Within r2SCAN, tetragonal La2Cu4Zn3In in P-4m2 is found to have a Bader volume averaged over La sites of 22.8 Å^3, a Bader volume averaged over Cu sites of 17.6 Å^3, a Bader volume averaged over Zn sites of 17.2 Å^3 and a Bader volume averaged over In sites of 22.3 Å^3.